First-principles data

- C15H8Cl5NO (P-1, triclinic): r2SCAN+rVV10 n-type DOS effective mass 4.7 m_e, Nc at 300 K 2.6e+20 cm⁻³, ΔE to next CB 0.02 eV, valence-band hole effective mass 40 m_e, valence band DOS mass 12 m_e, VB effective density of states at 300 K 1e+21 cm⁻³
- FeKO8S2 (P-3, trigonal): r2SCAN+U n-type DOS effective mass 15 m_e, Nc at 300 K 1.5e+21 cm⁻³, energy distance to the next-lowest conduction band with the same spin orientation 0.00 eV, valence-band hole effective mass 6.5 m_e, valence band DOS mass 7.3 m_e, VB effective density of states at 300 K 5e+20 cm⁻³
- C20H13BrO5 (P-1): r2SCAN+rVV10 n-type DOS effective mass 7.4 m_e, Nc at 300 K 5e+20 cm⁻³, ΔE to next CB 0.20 eV, valence-band hole effective mass 7.6 m_e, valence band DOS mass 5.7 m_e, VB effective density of states at 300 K 3.4e+20 cm⁻³
- FO10Si3Y3 (P21/c, monoclinic): r²SCAN n-type DOS effective mass 0.65 m_e, Nc at 300 K 1.3e+19 cm⁻³, ΔE to next CB 0.23 eV, valence-band hole effective mass 7.6 m_e, valence band DOS mass 10 m_e, VB effective density of states at 300 K 8.2e+20 cm⁻³
- ClO4PSr2 (Pbcm, orthorhombic): r²SCAN n-type DOS effective mass 0.50 m_e, Nc at 300 K 8.9e+18 cm⁻³, ΔE to next CB 0.70 eV, valence-band hole effective mass 4.3 m_e, valence band DOS mass 5.1 m_e, VB effective density of states at 300 K 2.9e+20 cm⁻³
- BaLa3Ti4O12 (P1): r2SCAN+U n-type DOS effective mass 2.4 m_e, Nc at 300 K 9.6e+19 cm⁻³, energy distance to the next-lowest conduction band with the same spin orientation 0.07 eV, exchange splitting between the conduction band minima of the two spin channels 0.00 eV, valence-band hole effective mass 4.7 m_e, valence band DOS mass 3.9 m_e
- Y3Cu3Sb4 (I-43d): r²SCAN n-type DOS effective mass 0.43 m_e, Nc at 300 K 7.1e+18 cm⁻³, ΔE to next CB 0.00 eV, valence-band hole effective mass 0.88 m_e, valence band DOS mass 3.9 m_e, VB effective density of states at 300 K 1.9e+20 cm⁻³
- C10H8Br2CdI2N2 (P21/c, monoclinic): r2SCAN+rVV10 n-type DOS effective mass 10 m_e, Nc at 300 K 8.2e+20 cm⁻³, ΔE to next CB 0.00 eV, valence-band hole effective mass 0.89 m_e, valence band DOS mass 4.2 m_e, VB effective density of states at 300 K 2.2e+20 cm⁻³
- Br6Cl3Cs3Sb2 (P-3m1, trigonal): r2SCAN+rVV10 n-type DOS effective mass 0.55 m_e, Nc at 300 K 1e+19 cm⁻³, ΔE to next CB 0.35 eV, valence-band hole effective mass 0.88 m_e, valence band DOS mass 1.8 m_e, VB effective density of states at 300 K 6e+19 cm⁻³
- Br3I3K8O (R-3m, rhombohedral): r2SCAN+rVV10 n-type DOS effective mass 0.47 m_e, Nc at 300 K 8e+18 cm⁻³, ΔE to next CB 1.05 eV, valence band DOS mass 23 m_e, VB effective density of states at 300 K 2.9e+21 cm⁻³, energy separation between the two highest valence bands 0.00 eV
- BiNdS4Tl2 (P2/m, monoclinic): r2SCAN+rVV10 n-type DOS effective mass 0.36 m_e, Nc at 300 K 5.5e+18 cm⁻³, ΔE to next CB 0.35 eV, valence-band hole effective mass 0.43 m_e, valence band DOS mass 0.42 m_e, VB effective density of states at 300 K 6.9e+18 cm⁻³
- C28H28CoN2O12 (P-1, triclinic): r2SCAN+rVV10 n-type DOS effective mass 6.8 m_e, Nc at 300 K 4.5e+20 cm⁻³, energy distance to the next-lowest conduction band with the same spin orientation 0.06 eV, exchange splitting between the conduction band minima of the two spin channels 0.00 eV, valence band DOS mass 13 m_e, VB effective density of states at 300 K 1.1e+21 cm⁻³